DFT results

At the HSE06 level, F5 Hg4 Sb1 (space group C2) shows a calculated minimum direct band gap of 1.37 eV.

At the r2SCAN level, Lu(TeO3)F (space group P21/m) (window: 120 400) shows a position of the strongest Raman peak between 120 and 400 cm⁻¹ of 140 cm^-1, a Raman efficiency of the most intense line between 120 and 400 cm⁻¹ of 39.5 10⁻⁹ per cm and steradian, a total Raman efficiency S_tot in the 120–400 cm⁻¹ window without LO lines of 138.1 10⁻⁹ per cm and steradian, an integrated intensity of the strongest Raman peak between 120 and 400 cm⁻¹ relative to the total above 50 cm⁻¹ (LO modes excluded) of 6 % and an ω_max(Γ) without LO-TO splitting of 825 cm^-1.

At the r2SCAN, averaged at 300 K level, In3 P1 Te2 (space group R3m) shows an average hole effective mass of 0.41 m_e.

According to r2SCAN, BaPo(BO3)2 (space group R-3) has a high-frequency dielectric constant ε∞ (r2SCAN) of 3.60.

According to r2SCAN, Ti2NiBe3 (space group R-3m) has a V/N of 11.3 Å^3/atom.

At the r2SCAN level, Li2 Pb1 Pd1 (space group F-43m) shows a r2SCAN electron-phonon resistivity at 300 K in the lowest-resistivity direction of 11.64 uOhm cm, a maximum-to-minimum directional resistivity ratio from the r²SCAN functional of 1, an electrical resistivity due to phonon scattering at 77 K, calculated with Ziman's formula and the r2SCAN functional of 2.31 uOhm cm, a temperature coefficient of the phonon-limited resistivity at 300 K in r2SCAN of 0.35 % per K, a Drude relaxation time at 300 K of 8.5 fs and a r2SCAN plasma frequency of 7.03 eV.

According to r2SCAN+rVV10, As3 Ca2 Mn4 P1 (space group C2/m) has a hole effective mass in the heaviest direction of 1.36 m_e, a splitting between the top two valence bands at the VBM of 0.00 eV, a smallest vertical gap to the next band up among states near the conduction band edge of 0.01 eV, a minimum energy spacing between the highest and second-highest valence bands near the band edge of 0.00 eV, an energy of the lowest opposite-spin conduction state above the conduction band minimum of 0.00 eV and a depth of the highest opposite-spin valence state below the valence band maximum of 0.00 eV.

According to r2SCAN, B2 O6 Rb1 V1 (space group Pmn21) (remark: without LO-TO splitting) has a maximum zone-center phonon frequency (no LO-TO splitting) of 1514 cm^-1.

At the LDA level, TaBe2 (space group Fd-3m) shows an attenuation length at a wavelength of 30.4 nm from time-dependent DFT of 16.4 nm, an attenuation length at a wavelength of 58.4 nm from time-dependent DFT of 16.0 nm, a 30.4 nm reflectivity calculated with time-dependent DFT of 0.69 % and a 58.4 nm reflectivity calculated with time-dependent DFT of 23.5 %.

According to an optimally tuned hybrid with spin-orbit coupling, Pb1 Se4 Sr3 (space group I4/mmm) has a calculated energy band gap of 1.65 eV.

According to PBEsol, Ir2 Li3 (space group R-3m) (remark: the magnetic order is undecided) has a magnetic moment of 0.00 Bohr magnetons per atom.

At the r2SCAN+rVV10 level, Cl1 I1 Sr1 (space group Pnma) shows a density ρ of 4.53 g/cc, an E_compound − E_competing phases of -34 meV atom⁻¹ and a cohesive energy of 4.04 eV/atom. As measured, Cl1 I1 Sr1 (phase not stated) has a density of 4.1 g/cm³ (Eu2+-doped).

According to r2SCAN+rVV10, La1 O6 Ta1 Ti1 (space group Cm) has a frequency of the lowest-lying optical mode of 96 cm^-1, a frequency of the highest optical mode at the Γ point (LO–TO splitting included) of 832 cm^-1, a total hyperbolic bandwidth of 577 cm^-1 and a lowest IR-active phonon frequency of 104 cm^-1.

At the r2SCAN+rVV10 level, Bi2 Sn1 Te4 (space group R-3m) shows a V/N of 34.1 Å^3/atom.

According to r2SCAN+rVV10, Br1 I1 Sn1 (space group P21/c) has a static dielectric constant ε0 of 20.4.

At the the Bethe-Salpeter equation (on r2SCAN's bands) level, Na2Ti2O4(OH)2·H2O (space group P2) shows a S1 exciton binding energy (BSE) of 1.060 eV, an energy of the first bright exciton relative to the lowest singlet exciton of 343 meV, an energy of the first non-dark singlet exciton relative to the lowest singlet of 23 meV, a total oscillator strength of the first bright excitonic transition of 0.19 per nm³, a first bright exciton's oscillator strength in its most strongly absorbed polarisation of 0.6 per nm³ and an E(S1) − E(T1) of 60.6 meV.

At the BEEF-vdW against the same mixture level, As1 Ba2 C6 (space group P-3m1) (compare: mixture) shows a ΔE vs. competing-phase mixture (BEEF-vdW) of 3 meV atom⁻¹.

According to PBEsol, for the best-conducting or the mean polarisation, Hf1 Se1 Si1 (space group P4/nmm) (wavelength: 633, thickness: 10) has a lowest plasmon energy (best-conducting or mean polarization) of 20.15 eV.

At the PBEsol, on the structure from r2SCAN level, Cs1 F1 Pb2 S2 (space group Cm) shows an electronic part of the relative permittivity from the PBEsol functional of 8.49.

At the r2SCAN level, Tl4Al3Ge3O12Br (space group P-43n) (temperature: 300) shows a largest eigenvalue of κ_lat (r2SCAN, phonon BTE, T = 300 K) of 0.83 W/mK, an isotopically pure average lattice thermal conductivity at 300 K (r2SCAN, BTE) of 0.83 W/mK, a τ_4ph⁻¹/τ_tot⁻¹ for heat-carrying modes (r2SCAN-BTE, T = 300 K) of 13 % and a mean free path above which phonons carry half of the heat at 300 K (Boltzmann transport, r²SCAN) of 1.8 nm.

At the r2SCAN level, Ag4 Pd1 Sr1 (space group P-6m2) shows a r2SCAN electron-phonon resistivity at 300 K in the lowest-resistivity direction of 5.55 uOhm cm, a maximum-to-minimum directional resistivity ratio from the r²SCAN functional of 1.4, an electrical resistivity due to phonon scattering at 77 K, calculated with Ziman's formula and the r2SCAN functional of 1.45 uOhm cm, a temperature coefficient of the phonon-limited resistivity at 300 K in r2SCAN of 0.343 % per K, a Drude relaxation time at 300 K of 22.7 fs and a r2SCAN plasma frequency of 5.60 eV.

At the r2SCAN level, Ba2 Nb3 O12 V1 (space group P1) shows a magnetic moment of 0.00 Bohr magnetons per atom.

According to r2SCAN, H2 Ni1 Ta2 (space group I4cm) has a frequency of the lowest-lying optical mode of 80 cm^-1, an ω_max(Γ) without LO-TO splitting of 1369 cm^-1 and an in-phase vibration frequency of H and its periodic replicas of 1214 cm^-1.

At the r2SCAN level, O9 P2 Sr4 Ti5 (space group P4/mbm) (spin polarization neglected) shows a V/N of 13.7 Å^3/atom.

According to r2SCAN, LiNbO3-type ZnSnO3 (space group R3c) has a B0 of 195 GPa.

At the phonons alone in PBEsol, at 300 K level, Pt4SiH2 (space group P4/mmm) shows a 300 K mean free path of conduction electrons of 19.6 nm.

At the r2SCAN level, CsKMg2F6 (space group Fm-3m) shows a magnetic moment of 0.00 Bohr magnetons per atom.

At the r2SCAN+rVV10 level, SnSb (space group P-3m1) shows an average 700–1350 nm optical absorption per particle volume for a small spherical nanoparticle in water of 1.2 μm² per μm³ and an average 400–700 nm optical absorption per particle volume for a small spherical nanoparticle in water of 5.1 μm² per μm³.

At the r2SCAN level, Bi1 Ca1 F6 K1 (space group P-6) shows a V/N of 13.8 Å^3/atom.

At the phonons alone in r2SCAN, at 300 K level, Cu1 K2 Sr1 (space group P-3m1) shows an electron MFP at 300 K from r²SCAN of 35.6 nm.

According to a learned potential, Ba1 Ge12 Pt4 (space group Im-3) (pair: Ge Pt) has a minimum energy cost of exchanging two atoms (MLIP) of 1.56 eV and a relative energy of the lowest alternative ordering in a small cell (MLIP) of 81 meV atom⁻¹.

According to r2SCAN+rVV10, As2 Cd2 Ra1 (space group P-3m1) has a heat of formation of -0.73 eV/atom.